Co3Pt2Ni4, (100) film, about 11 Å thick (on the ordered crystal's own axes) by DFT-r2SCAN -> density of states within about 0.2 eV of the Fermi level 0.859 states/eV per atom, spin polarisation near the Fermi level -68.91 %, largest spin moment on one atom 2.184 μB
YFBr₂ [Immm], freestanding sheet, number of layers: 4 by rev-vdW-DF2 -> ionization potential 7.57 eV
Pt4SSe5Te2 [P1], neutral Se-on-Pt antisite (site 4 of 4), 24-atom cell, from the pure elements by rVV10 -> defect formation energy 1.54 eV
auricupride (Cu₃Au), point defect In_Au, substitution level 1/8 by r2SCAN+SOC (remark: doubtful) -> substitution energy 0.43 eV
NiCoFeB₃ [Pm], neutral point defect Co_Fe (site 1 of 2), supercell size: 48 atoms, reference: pure elements by SevenNet-0 (machine-learned potential) -> defect formation energy -0.04 eV
Ga₃PtSr [I4mm] by r2SCAN+SOC -> density of states within about 0.4 eV of the Fermi level 0.399 states/eV per atom
Ni₃CoFe₂(11-20) surface [P-3m1], 4.9 Å thick film by DFT-PBEsol -> calculated band gap 0.00 eV
V₂Ca₃O₇ [I4/mmm] by DFT-PBEsol -> volume 11.2 Å³ per atom
Zr3ZnO [Cmcm], (110) surface, 6.5 Å film by DFT-HSE06 -> density of states within about 0.2 eV of the Fermi level 0.799 states/eV per atom
NiTi₂ [Fd-3m], point defect Ag_Ti (6-fold site), substitution level 1/16 by DFT-HSE06 -> substitution energy 1.89 eV
pyrochlore Ta₂Pb₂O₇ by DFT-PBEsol -> energy of formation -2.33 eV per atom
In4GaP4Sb [Imm2], (100) surface, 8.4 Å film by DFT-PBEsol -> calculated smallest direct gap 0.589 eV
TiAuAl, (11-20) film, about 9 Å thick by DFT-HSE06 -> work function 4.72 eV
WVNb₂(1 1 0) surface [Fm-3m], 6.7 Å thick film by DFT-r2SCAN -> surface energy 2.64 J/m²
Pd₂RhY₃Mg₃ [P-62m] by DFT-PBEsol -> bulk modulus 80 GPa
GaZn₂AgO₄(1 0 0) surface [I-42m], 7.2 Å thick film by DFT-r2SCAN -> surface energy 1.32 J/m²
In₃NPSb [Cm], neutral point defect Sb_P (site 2 of 2), supercell of 36 atoms by DFT-HSE06 -> density of states within about 0.4 eV of the Fermi level 0.102 states/eV per atom
Al₃Ni₂Pd(1 1 0) surface [P4/mmm], 6.2 Å thick film by HSE03 (remark: doubtful: it includes the strain energy of another functional's geometry) -> surface energy 1.57 J/m²
GaIn₅P₃As₃ [Pm], neutral point defect Ga_In (site 5 of 5), supercell size: 24 atoms, reference: pure elements by optB88-vdW (remark: doubtful: it includes the strain energy of another functional's geometry) -> defect formation energy -0.23 eV
Pb3Sn2Se2Te3 [C2/m] by MVS -> hole mass (harmonic mean over directions) 0.093 m_e
Ag₂Au₂La [I4/mmm] by DFT-PBEsol -> energy of formation -0.41 eV per atom
Al₂Fe₆B [P-62m], neutral point defect V_Fe (14-fold site), supercell of 27 atoms by DFT-r2SCAN -> density of states within about 0.4 eV of the Fermi level 0.479 states/eV per atom, spin polarisation near the Fermi level -48.23 %, net spin moment of the cell 41.35 μB, largest spin moment on one atom 2.712 μB
B20 NiSi, point defect Mg_Si, substitution level 1/16 by PBEsol+DMFT -> largest lasting moment of a d shell in the paramagnet 0.035 μB, largest instantaneous moment of a d shell 0.967 μB
Sc4IrCo2 [R-3m], Al substituting for Co, 1 in 8 by vdW-DF2 -> density of states within about 0.4 eV of the Fermi level 0.650 states/eV per atom